Calculated properties

1. orthorhombic Ru2MgCa2 (Immm, #71): HSE06 atomic volume 21.9 A^3/atom
2. tetragonal PtFe2W (I-4m2, #119): TASK D(E) averaged from about 0.2 eV below to about 0.2 eV above EF 0.571 states/eV per atom, avg. Fermi velocity vF 3.180 10⁵ m/s, spin polarisation near the Fermi level -23.13 %, largest atomic spin magnetic moment 2.739 μ_B
3. NaGeBiTe3 (P3m1), +1% uniaxial strain along [0001]: HSE06 average lateral strain -0.219 %
4. MgSnF6 (P4/mmm), P4/mmm order with 33% unlike pairs: PET-MAD-S 1.6 (machine-learned potential) atomic volume 16.1 A^3/atom
5. rhombohedral FeHf2N (R-3m, #166): HSE06 net magnetization 0.39 μB per atom
6. tetragonal Al3AgMg4 (P4/mmm, #123): PET-MAD-S 1.6 (machine-learned potential) elastic tensor component C44 35.27 GPa, polycrystalline Poisson's ratio ν (Hill average) 0.257, polycrystalline longitudinal sound velocity 5.618 km s⁻¹, transverse acoustic velocity vT in polycrystalline form 3.213 km s⁻¹, ΘD (elastic) 400.7 K
7. monoclinic BeCd5S5Se (Cm, #8): LDA effective mass of electrons 0.13 m0
8. La2Ir3RhGe4 (P-4m2): LDA formation energy -0.84 eV/atom
9. orthorhombic Ag3Au2 (Immm, #71): SCAN+rVV10 D(E) averaged from about 0.2 eV below to about 0.2 eV above EF 0.237 states/eV per atom
10. tetragonal Al2CuCoRu2Ti2 (P-4m2, #115), P-4m2-type order, 67% pairs of dissimilar atoms: SOGGA atomic volume 13.1 A^3/atom
11. ScNb3C2P2 (P3m1), +0.5% uniaxial strain along [1-100]: PBEsol D(E) averaged from about 0.2 eV below to about 0.2 eV above EF 0.230 states/eV per atom, strain-induced change in total energy 0.300 meV per atom, uniaxial stress σ (positive in tension) 1.418 GPa
12. monoclinic PtSn2S6 (C2/m, #12), -1.5% biaxial (001) strain at constant perpendicular cell length: PET-OMat-S+D3(BJ) (machine-learned potential) strain-induced change in total energy 3.587 meV per atom, average in-plane stress (σxx + σyy)/2 (tensile > 0) -1.927 GPa